Simulation summary

perovskite SrHfO3 with 2 Ga for Hf and 1 O vacancy in 8 formula units, lowest arrangement found, stress-free, space group Amm2, pseudocubic axes a ≤ b ≤ c; LDA (remark: the same calculation in PBEsol on the r2SCAN+rVV10 structure missed its lab check; its symmetry isn't settled); a-axis high-frequency permittivity ε_∞ 4.42; ε_∞ (E ∥ b) 4.42; optical dielectric constant along the c axis 4.29
the gas-phase dissociative electron attachment e⁻ + SiHFI2 → SiHFI + I⁻; B2GP-PLYP-D3(BJ)//ωB97X-D3(BJ) (remark: not checked against measurements); thermodynamic threshold (T = 0 K) 0.22 eV
CsCl-type NiAl Σ3 (111)[1-10] symmetric tilt boundary with Cl replacing Al, 1.76 solute atoms/nm²; GGA-PBEsol (remark: not checked against measurements); E_seg at the most stable site vs. the same site type in bulk NiAl (negative if bound) -0.86 eV
AlH(Me-amd) adsorbed on Al-terminated RuAl(100), Me-amd: N,N'-dimethylacetamidinate; r²SCAN+rVV10//rev-vdW-DF2 (remark: the same calculation in rev-vdW-DF2 missed its lab check; some starts fell apart, so it may be short-lived); E_form using solid Al and CH₄, NH₃ and H₂ gases as references 3.04 eV
reaction RhCp(CO)2* + H* → Rh(CO)2* + CpH* on Rh(111); harmonic transition-state theory on rev-vdW-DF2 (remark: this method missed its lab check on barriers; the path may rise further; only an estimate, as no saddle converged); log10 of the forward reaction rate per site in s⁻¹ at unit coverages and 200 °C 8.2; log10 of the forward reaction rate per site in s⁻¹ at unit coverages and 300 °C 8.9; log10 of the forward reaction rate per site in s⁻¹ at unit coverages and 400 °C 9.4; log10(k_rev/s⁻¹) at 300 °C, per site at unit coverages 8.8
MoO₂* on Mo(111); RPBE//rev-vdW-DF2 (remark: the same calculation in rev-vdW-DF2 missed its lab check); chemisorption or physisorption energy (negative if bound) -5.93 eV; formation energy relative to Mo(s), H₂O(g) and H₂(g) -2.35 eV
N(CH₃)₂(ads) on θ-phase CuAl₂(001), Al termination, surface cell area 1.46 nm²; optB88-vdW//rev-vdW-DF2 (remark: not checked against measurements); E_f/adsorbate (mean) at 0.7 per nm², gas references CH₄, NH₃ and H₂ 0.76 eV; E_f/adsorbate (mean) at 1.4 per nm², gas references CH₄, NH₃ and H₂ 0.77 eV; E_f/adsorbate (mean) at 2.1 per nm², gas references CH₄, NH₃ and H₂ 0.77 eV; E_f/adsorbate (mean) at 2.7 per nm², gas references CH₄, NH₃ and H₂ 0.79 eV; E_f/adsorbate (mean) at 3.4 per nm², gas references CH₄, NH₃ and H₂ 0.80 eV; E_f/adsorbate (mean) at 4.1 per nm², gas references CH₄, NH₃ and H₂ 0.83 eV
conversion of adsorbed CH₂C(C)C(C)CHO and adsorbed oxygen into adsorbed CH₂C(C)C(C)CO and adsorbed OH on Ru(0001); optB88-vdW//rev-vdW-DF2 (remark: the same calculation in rev-vdW-DF2 missed its lab check); barrier height from the separately adsorbed reactants 1.79 eV